{"formula": "interstitial O₂ molecule in a-GaZnO with Ga:Zn = 2:1", "case": "at a site beside a void where it rests at charge 0 as a triplet O2 molecule, with O bonded to Zn at 2.34 Å, Zn at 2.48 Å, and O bonded to Zn at 2.37 Å", "xc": "HISS", "remark": "a learned potential made the glass; not checked against measurements, and a related check on crystals missed; one site in one model; includes a lasting rearrangement of the glass", "effective correlation energy U [eV]": 0.96}
{"formula": "interstitial O in amorphous In-Ga-Zn-O with an In:Ga:Zn atomic ratio of 1:1:2", "case": "at a site where it rests at charge 0 as a peroxide ion, with O bonded to Ga at 1.93 Å, In at 2.19 Å, and O bonded to In at 2.07 Å, Zn at 2.20 Å", "xc": "HISS", "remark": "a learned potential made the glass; not checked against measurements, and a related check on crystals missed; a single hole may be bound too weakly; one site in one model", "effective correlation energy U [eV]": -0.42}
{"formula": "N dopant at the O site of amorphous In-Zn-O with cation ratio In:Zn = 5:1", "case": "at an O site originally bonded to Zn at 2.04 Å, In at 2.27 Å, In at 2.32 Å, In at 2.43 Å, In at 2.53 Å", "xc": "HSE06 (relaxed in HSE06)", "remark": "a learned potential made the glass; not checked against measurements, and a related check on crystals missed; one site in one model", "effective correlation energy U [eV]": -0.27}
{"formula": "interstitial-type H defect near the boundary of non-crystalline HfO₂ on non-crystalline Al₂O₃", "case": "0.8 Å into the amorphous Al2O3 from interface 2, bonded to 1 O at charge +1, bonded to 2 Hf at charge -1", "xc": "DFT (r2SCAN)", "remark": "one site in one model; the H stays a proton, with its electrons on the stack's own atoms; not converged with the cell's size; a charge may be bound only by the small cell; its depth differs with its charge; the same calculation in HSE06 missed its lab check", "effective correlation energy U for defect charge q = 0 [eV]": -3.15}
{"formula": "an O vacancy near the interface of amorphous SiO2 on amorphous InGaZnO4 (model 2)", "case": "0.5 Å into the amorphous SiO2 from interface 2, at a site bonded to 1 Si + 2 Zn", "xc": "hybrid DFT (HSE06)", "remark": "one site in one model; includes a wider rearrangement of the stack; not converged with the cell's size; this method missed its lab check", "effective correlation energy U for defect charge q = +1 [eV]": -1.02}
{"formula": "interstitial-type O defect near the boundary of non-crystalline Al₂O₃ on non-crystalline InGaZnO₄", "case": "0.5 Å into the amorphous InGaZnO4 from interface 1, bonded to 1 O at charge +2, bonded to 2 Ga + 1 Zn at charge -2", "xc": "HISS", "remark": "one site in one model; the same calculation in HSE06 missed its lab check", "effective correlation energy U for defect charge q = +1 [eV]": 0.19}
{"formula": "an N vacancy near the interface of Si4O5N2 on Si(001)", "case": "3.7 Å into the amorphous Si4O5N2 from interface 2, at a site bonded to 3 Si", "xc": "hybrid DFT (HSE06)", "remark": "one site in one model; the defect moves or rebonds away from this site; this method missed its lab check", "effective correlation energy U for defect charge q = 0 [eV]": -1.05}
{"formula": "N dopant at the O site of amorphous In-Ga-O with cation ratio In:Ga = 3:1", "case": "mean over sites", "xc": "hybrid DFT (HSE06)", "remark": "a learned potential made the glass; not checked against measurements, and a related check on crystals missed; a single hole may be bound too weakly", "effective correlation energy U [eV]": -0.38}